Calculated properties

Formula  Case  Method  Remark  ⁶⁷Zn quadrupolar coupling constant C_Q [MHz]
InGaZnO4 in a low-density amorphous state at 5.24 g/cm³  Zn atom (bonded to 4 O at 1.88 to 2.06 Å), defect-free, quenched sample 5  LAK on r2SCAN geometries  such values missed their lab check; a learned potential made the glass  26.0